## a shorted capacitor of polar (Pca21) Hf0.5Zr0.5O2 (111) between Ir(111) electrodes, 6 cation planes thick, ordered alloy, fcc Ir strained to fit the film, abrupt single-domain model, polarization counted from cubic fluorite, with 1/2 O removed and 1/2 N added for each outermost cation at its top interface, polarized away from the top interface, at the interface that the polarization points toward
r²SCAN+rVV10 results
remark: not checked against measurements
area-normalised count of contacts from film oxygen to electrode iridium: 6.6 per nm²
closest O(film)···Ir(electrode) contact: 2.04 angstrom
average length of interfacial contacts between O atoms of the film and Ir atoms of the electrode: 2.09 angstrom
area-normalised count of contacts from film zirconium to electrode iridium: 15.5 per nm²
closest Zr(film)···Ir(electrode) contact: 2.86 angstrom
average length of interfacial contacts between Zr atoms of the film and Ir atoms of the electrode: 3.30 angstrom